We ran DD-PBE0 on an interstitial O2 molecule in amorphous InGaZnO4 (cooled at 270 K/ps) (at a site beside a void where it rests at charge 0 as a triplet O2 molecule, with O bonded to In at 2.57 Å, and O bonded to no metal) (remark: a learned potential made the glass; not checked against measurements, and a related check on crystals missed; one site in one model) and found that its trap depth E_c − E_t (0/-2) is 0.93 eV, its trap depth E_c − E_t (0/-1) is 1.19 eV and its trap depth E_c − E_t (-1/-2) is 0.67 eV.